Calculated properties

Formula  Symmetry  System  Theory  Work function φ [eV]
HgRhLu₂  P4/mmm  (110) surface  r2SCAN meta-GGA  3.66